{"formula": "HgZnAs2P2", "sg": "P222_1", "case": "2:2 superlattice", "xc": "r2SCAN", "formation enthalpy [eV atom⁻¹]": 0.0}
{"formula": "CaMgLa2Ga8", "sg": "P-4m2", "case": "2 + 2 superlattice", "xc": "HSE06", "formation enthalpy [eV atom⁻¹]": -0.4}
{"formula": "Nb2Ni3", "sg": "P4/nmm", "xc": "PBEsol", "formation enthalpy [eV atom⁻¹]": -0.2}
{"formula": "ZrRb2Br6", "sg": "Fm-3m", "xc": "r2SCAN", "formation enthalpy [eV atom⁻¹]": -2.0}